DFT results

We ran the study of a defect (r2SCAN, against HSE06's band edges) on a nickel interstitial (Niᵢ) in reidite-type HfSiO₄ and found that its defect's formation energy in mid-gap, under the growth that favours it is 4.38 eV and its mid-gap cost of interstitial Ni from its element is 4.38 eV.

We ran the study of a defect (r2SCAN+rVV10, against HSE06's band edges, with one trapped carrier's self-interaction removed) on beryllium substituting for aluminum (Be(Al)) in chalcopyrite AgAlS₂ and found that its defect's formation energy in mid-gap, under the growth that favours it is 0.08 eV.

We ran the study of a defect (r2SCAN, against HSE06's band edges) on a hydrogen interstitial (Hᵢ) in changchengite (BiIrS) and found that its defect's formation energy in mid-gap, under the growth that favours it is 1.56 eV.

We ran the study of a defect (r2SCAN+rVV10, against HSE06's band edges) on a hydrogen interstitial (Hᵢ) in alpha-SnS (space group Pnma) and found that its defect's formation energy in mid-gap, under the growth that favours it is 1.49 eV.

When a hydrogen interstitial (Hᵢ) in AlSb is calculated with the study of a defect (r2SCAN+rVV10, against HSE06's band edges), the defect's formation energy in mid-gap, under the growth that favours it is 1.65 eV.

When a hydrogen interstitial (Hᵢ) in tetragonal MgAl₂GeAs₄ (space group I4̄2m) is calculated with the study of a defect (r2SCAN+rVV10, against HSE06's band edges), the defect's formation energy in mid-gap, under the growth that favours it is 1.81 eV.

When a hydrogen interstitial (Hᵢ) in orthorhombic CuAu₂TaTe₄ (space group Pma2) is calculated with the study of a defect (r2SCAN+rVV10, against HSE06's band edges), the defect's formation energy in mid-gap, under the growth that favours it is 1.41 eV.

When oxygen substituting for nitrogen (O(N)) in orthorhombic NaCa₂NTe (space group Imma) is calculated with the study of a defect (r2SCAN, against HSE06's band edges), the defect's formation energy in mid-gap, under the growth that favours it is 0.05 eV.

When phosphorus substituting for sulfur (P(S)) in tetragonal Zn₃BeS₄ (space group I4̄2m) is calculated with the study of a defect (r2SCAN+rVV10, against HSE06's band edges, with one trapped carrier's self-interaction removed), the defect's formation energy in mid-gap, under the growth that favours it is 0.52 eV.